DFT results

formula & theory & result \\
\hline
In$_x$Ga$_{1-x}$As (x = 0.875)/InAs$_{1-x}$P$_x$ (x = 0.625), pseudomorphic on AlAs$_{0.4375}$Sb$_{0.5625}$(001) & HSE06+SOC & electron barrier from the first layer into the second 0.288 eV; hole barrier from the first layer into the second 0.296 eV; calculated first layer's gap 0.359 eV; calculated second layer's gap 0.943 eV \\
In$_x$Al$_{1-x}$As (x = 0.6875)/In$_x$Ga$_{1-x}$As (x = 0.875), pseudomorphic on InP(001) & HSE06+SOC & electron barrier from the first layer into the second -0.424 eV; hole barrier from the first layer into the second -0.210 eV; calculated first layer's gap 1.003 eV; calculated second layer's gap 0.369 eV \\
In0.1875Al0.1875Ga0.625As0.3125Sb0.6875/In0.5Al0.0625Ga0.4375Sb on GaSb(001) & HSE06+SOC & electron barrier from the first layer into the second 0.113 eV; hole barrier from the first layer into the second -0.325 eV; calculated first layer's gap 0.607 eV; calculated second layer's gap 0.396 eV \\
In$_x$Ga$_{1-x}$N (x = 0.0625)/In$_{0.1875}$Al$_{0.4375}$Ga$_{0.375}$N, pseudomorphic on GaN(10$\bar{1}$0) & HSE06+SOC & electron barrier from the first layer into the second 0.103 eV; calculated first layer's gap 2.991 eV; calculated second layer's gap 3.281 eV \\
GaAs/In$_{0.375}$Al$_{0.0625}$Ga$_{0.5625}$P, pseudomorphic on GaAs(001) & HSE06+SOC & electron barrier from the first layer into the second 0.290 eV; hole barrier from the first layer into the second 0.455 eV; calculated first layer's gap 1.304 eV; calculated second layer's gap 2.049 eV \\
GaAs/In0.1875Al0.8125P on GaAs(001) & HSE06+SOC & electron barrier from the first layer into the second -0.137 eV; hole barrier from the first layer into the second 0.872 eV; calculated first layer's gap 1.304 eV; calculated second layer's gap 2.039 eV \\
MgS$_{1-x}$Se$_x$ (x = 0.8125)/Zn$_x$Cd$_{1-x}$Se (x = 0.4375), pseudomorphic on InP(001) & HSE06+SOC & electron barrier from the first layer into the second -1.019 eV; hole barrier from the first layer into the second -0.902 eV; calculated first layer's gap 3.606 eV; calculated second layer's gap 1.684 eV \\
Al$_{0.9375}$Ga$_{0.0625}$As$_{0.5}$P$_{0.5}$/Al$_x$Ga$_{1-x}$P (x = 0.0625), pseudomorphic on GaP(001) & HSE06+SOC & electron barrier from the first layer into the second 0.494 eV; hole barrier from the first layer into the second -0.119 eV; calculated first layer's gap 1.850 eV; calculated second layer's gap 2.225 eV \\